First-principles data

Formula, Space group, Theory, Theoretical difference between the direct and fundamental band gaps (G0W0+SOC) [eV]
Cd4TeSe3, No. 25, G₀W₀@r2SCAN (with r2SCAN's spin-orbit coupling added), 0.00
GeTe2 (germanium ditelluride), No. 122, G₀W₀@r2SCAN (with r2SCAN's spin-orbit coupling added), 0.65
ZrLa2Se5, No. 62, G₀W₀@r2SCAN (with r2SCAN's spin-orbit coupling added), 0.00
spinel cadmium indate, No. 227, G₀W₀@r2SCAN (with r2SCAN's spin-orbit coupling added), 0.08